According to r2SCAN meta-GGA, monoclinic sodium tin sulfide (Na2SnS3) (C2/c) has a V/N of 21.2 Å³ per atom.